AlAs(110) surface without adsorbates, neutral Ge atom on Al's site, slab model with a 1.36 nm² lateral cell
functional: r2SCAN+rVV10
Ge Bader charge, top atomic layer: 0.39 e
Bader charge of the Ge atom in the second atomic layer: 0.51 e
net atomic charge of Ge from Bader analysis, third layer: 0.52 e
Bader charge of the Ge atom in the fourth atomic layer: 0.54 e
sixth-layer Ge Bader charge: 0.49 e

H/diamond(110), neutral Ge atom on C's site, slab model with a 1.07 nm² lateral cell
functional: r2SCAN+rVV10
Ge Bader charge, top atomic layer: 1.50 e
Bader charge of the Ge atom in the second atomic layer: 1.66 e
net atomic charge of Ge from Bader analysis, third layer: 1.69 e
Bader charge of the Ge atom in the fourth atomic layer: 1.70 e
Bader charge of the Ge atom in the fifth atomic layer: 1.70 e